Computed values

Crystal; Symmetry; System; Functional; Remark; Result
MoAl2; Cmcm, no. 63; (001) surface, 11.0 Å thick; hybrid DFT (HSE06); -; DOS near E_F (about ±0.2 eV) 0.424 states/eV per atom
SrAgIn2; R-3m, no. 166; (11-20) surface, 9.3 Å thick; optPBE-vdW; -; DOS near E_F (about ±0.2 eV) 0.590 states/eV per atom
Li2SnS2Se; Cmc21; -; PBEsol+D3; -; electron band mass 0.40 m0
AgCu2GaS4; Pmn21, no. 31; neutral gallium-site vacancy, pure-element reservoirs, 32-atom supercell; optB88-vdW; doubtful: it includes the strain energy of another functional's geometry; defect formation energy 3.54 eV
β′-MoO3; -; substitutional lanthanum impurity at the molybdenum site (site 2 of 2), 1/8 substitution; WC; doubtful: it includes the strain energy of another functional's geometry; substitution energy E_sub 2.98 eV
Rb5H3Cl2; C2/m, no. 12; neutral hydrogen-site vacancy (6-fold site), supercell of 30 atoms; DFT (r2SCAN); -; "total spin magnetic moment of the cell 1 μ_B; highest spin moment of any atom 0.018 μ_B"
Mg2Rh6C; Fm-3m, no. 225; -; r2SCAN+D3(BJ); -; DOS near E_F (about ±0.2 eV) 0.668 states/eV per atom
Nb3VS10; Pm, no. 6; -; r2SCAN+D3(BJ); -; cell volume per atom 27.0 Å3/atom
Mg3Zn5CdSe9; P31m, no. 157; -; DFT (r2SCAN); -; "mass per unit volume 4.608 g/cm^3; average nearest-neighbour interatomic distance 2.485 Å; cell length a 7.111 Å; unit-cell parameter c 10.06 Å; Cd–neighbour distance averaged over the 4 closest atoms 2.639 Å; Zn–neighbour distance averaged over the 4 closest atoms 2.474 Å"
TaAu5; P-62m, no. 189; -; DFT (PBEsol); -; "DOS near E_F (about ±0.2 eV) 0.370 states/eV per atom; arithmetic mean of the Voigt and Reuss shear moduli 52.73 GPa; Young's modulus (Voigt–Reuss–Hill average) 145.2 GPa; elastic stiffness constant C11 295.8 GPa; elastic stiffness constant C12 170.3 GPa; elastic stiffness constant C13 137.5 GPa"
Ni5InTe; P4/mmm, no. 123; substitutional selenium impurity at the tellurium site, 1/4 substitution; DFT (r2SCAN); -; "cell length a 3.731 Å; unit-cell parameter c 6.913 Å; avg. dopant–NN distance (8 neighbors) 2.419 Å; relative change in volume per atom -1.568 %"
beta-V2O5; -; -; rev-vdW-DF2; -; electron band mass 1.03 m0
Ge2STe; P21/m; (010) surface, 4.0 Å film; DFT (r2SCAN); -; EA 4.15 eV
Ti2NbCo2Al3; Pmm2, no. 25; -; DFT (r2SCAN); -; "cell length a 4.074 Å; lattice parameter b 4.085 Å; unit-cell parameter c 7.020 Å"
InVO4-V; -; substitutional germanium impurity at the indium site, 1/4 substitution; hybrid DFT (HSE06); -; "calculated width of the largest electronic gap close to E_F 2.688 eV; calculated ε(lowest unoccupied) − ε(highest occupied) 2.688 eV; total spin magnetic moment of the cell 1 μ_B; highest spin moment of any atom 0.833 μ_B"
Ca2MgSe3; Immm, no. 71; (100) surface, 8.1 Å thick; DFT (r2SCAN); -; calculated minimum direct energy gap 1.965 eV
Sc2Pt3CuSi4; P-4m2, no. 115; substitutional silver impurity at the platinum site (12-fold site), 1/12 substitution; MACE-MPA-0 (machine-learned potential); -; substitution energy E_sub 2.02 eV
Hf4RuRh3; I4/mmm, no. 139; -; PET-MAD-S 1.6 (machine-learned potential); -; bulk modulus 155 GPa
Sn3SiO8; Immm, no. 71; -; DFT (PBEsol); -; ΔE_f -1.95 eV per atom
YRh2B2C; Fmmm, no. 69; -; hybrid DFT (HSE06); -; DOS near E_F (about ±0.4 eV) 0.220 states/eV per atom
Mg4GaSn; P4/mmm, no. 123; -; DFT (PBEsol); -; "DOS near E_F (about ±0.2 eV) 0.356 states/eV per atom; arithmetic mean of the Voigt and Reuss shear moduli 25.52 GPa; Young's modulus (Voigt–Reuss–Hill average) 64.02 GPa; elastic stiffness constant C11 77.80 GPa; elastic stiffness constant C12 21.42 GPa; elastic stiffness constant C13 29.51 GPa"
Al3Sc6In2GaN12; P-1, no. 2; -; DFT (r2SCAN); -; cell volume per atom 10.7 Å3/atom
V5Cr4Ni; P4/mmm; (110) surface, 4.1 Å film; HSEsol; -; calculated band gap 0.00 eV
Nb2CSe2; P-3m1, no. 164; ultrathin sheet, 2-layer-thick film; vdW-DF-C09; -; work function φ 5.31 eV